Simulation summary

- copper disulfide (CuS2) in #205, Pa-3 starting geometry: LDA density of states within about 0.4 eV of the Fermi level 0.463 states/eV per atom